DFT results

The reaction [C2H3O2]* + MoOCl4 → Cl* + [C2H3O2]MoOCl3* at a full inhibitor layer of acetic acid (bound by AcOH + OH* → C2H3O2* + H2O; 5.4 per nm²), less one molecule per cell, on amorphous Al₂O₃ with 7.2×10¹⁴ OH/cm² (1.11 nm² periodic slab model) was studied in r2SCAN+rVV10 (remark: one patch of a glass that a learned potential made; the reference layer relaxed to a lower form; the slab has a lower form), where its QTAIM charge of the reacting Al atom at the transition state equals 2.57 e, its QTAIM charge of the reacting O atom at the transition state equals -1.29 e, its QTAIM charge of the reacting Mo atom at the transition state equals 2.43 e and its QTAIM charge of the reacting Cl atom at the transition state equals -0.65 e. The reaction O-AlMe(OiPr)* → O-AlHMe* + Me2C=O (β-hydride elimination; following O-H* + AlMe2(OiPr) → O-AlMe(OiPr)* + CH4; the grafted Al is bonded to one O and one OH of the surface) on hydroxylated α-cristobalite SiO₂(101) with 4.9 single silanols per nm² (1.63 nm² simulation cell) was studied in r2SCAN+rVV10, where its q_B(reacting Al, TS) equals 2.47 e, its q_B(reacting C, TS) equals 0.87 e, its q_B(reacting O, TS) equals -1.38 e and its q_B(reacting H, TS) equals -0.66 e.